r2SCAN+rVV10 gives Cs2SCl6 (Fm-3m) a magnetization M of 0.00 μ_B/atom.
r2SCAN gives thorium oxytelluride (ThOTe) (P4/nmm) a magnetization M of 0.00 μ_B/atom.